DFT results

Crystal & Space group & Method & Net moment [μB per atom] \\
\hline
Ga5Cu6Ca3 & Immm, orthorhombic & r2SCAN & 0.0 \\